According to r²SCAN molecular dynamics, one impact of a neutral 15 eV He atom on bare W(100) (incident along the normal, on a line that passes 1.18 Å from W at the top and 1.79 Å from W at the top, slab at 0 K) (remark: not checked against measurements; one trajectory, not a mean) has a number of broken bonds remaining in the slab of 0.00.

According to r²SCAN molecular dynamics, one impact of a neutral 14.3 eV Xe atom on clean (111) surface of platinum (polar angle of incidence 45°, impact parameters of 0.94 Å and 1.90 Å with respect to two first-layer Pt atoms, surface temperature 0 K) (remark: not checked against measurements; one trajectory, not a mean) has a number of broken bonds remaining in the slab of 0.00.